c-boron nitride, manganese replacing boron, charge +1, spin 1/2, about D2d symmetry, nucleus: Mn with 4 N at 1.75 Å, part of the defect and with the most spin
functional: PBEsol on HSE06 geometries
remark: transition-metal guests' couplings missed their lab check; not a gapped ground state in this method; the orbital term is left out, and may be large
isotropic ⁵⁵Mn hyperfine coupling a: -76.3 MHz
axial ⁵⁵Mn hyperfine coupling b (A∥ = a + 2b): 72.3 MHz

HfSiO4 (hafnium silicate) in I41/amd, No. 141, manganese replacing hafnium, charge -2, spin 5/2, about D2d symmetry, nucleus: Mn with 8 O at 2.17 to 2.42 Å, part of the defect and with the most spin
functional: DD-PBE0 on HSE06 geometries
remark: transition-metal guests' couplings missed their lab check; the orbital term is left out, and may be large
isotropic ⁵⁵Mn hyperfine coupling a: -177 MHz
axial ⁵⁵Mn hyperfine coupling b (A∥ = a + 2b): -1.41 MHz